Sn₃Cu₄AgNi₄ (No. 8) by r²SCAN => average DOS within approximately ±0.4 eV of the Fermi level 0.473 states/eV per atom
InAgMg₁₄ (No. 123), neutral nitrogen in an interstitial position, supercell of 32 atoms by PBEsol => average DOS within approximately ±0.4 eV of the Fermi level 0.402 states/eV per atom
MoTaS₃Te (No. 6), sulfur-site arsenic (site 1 of 6), 1/12 substitution by optB88-vdW => average DOS within approximately ±0.4 eV of the Fermi level 0.507 states/eV per atom
GaAg₂SrS₄ (No. 121) by HISS => average DOS within approximately ±0.2 eV of the Fermi level 0.315 states/eV per atom
K₃Cs₃Te₂SSe₃ (No. 146) by TASK => calculated band gap Eg 1.8 eV
NbCoSr₂O₆ (No. 225) by r²SCAN => unit-cell parameter a 7.769 Å
Ti2C (Pnma), (100) surface, 5.0 Å film by LDA (remark: doubtful: it includes the strain energy of another functional's geometry) => γ_surf 3.0 J/m²
Ga₅IrSc₃ (No. 157) by r²SCAN => average DOS within approximately ±0.4 eV of the Fermi level 0.325 states/eV per atom
Ni₂Co₅ (No. 12), (001) face, slab thickness = 10.8 Å by PBEsol => net magnetic moment μ 1.4 μB per atom
zinc-blende BeSe (F-43m), C substituting for Se, 1 in 27 by r²SCAN (remark: doubtful: the moment doesn't fit the electron count, so bands are partly filled on this k-mesh) => total magnetic moment per cell 1.185 Bohr magnetons, largest local spin magnetic moment μ_spin 0.319 Bohr magnetons
Sc3Ga3Al2N8 (P-4), neutral Ga-on-Sc antisite (site 1 of 2), 32-atom cell by sX-LDA => calculated largest energy gap near the Fermi level 3.632 eV, calculated HOMO-LUMO energy gap ΔEHL 3.632 eV
Zn₂V₃N (No. 213), (001) face, slab thickness = 6.5 Å by PET-OMAD-S (machine-learned potential) => γ_surf 2.8 J/m²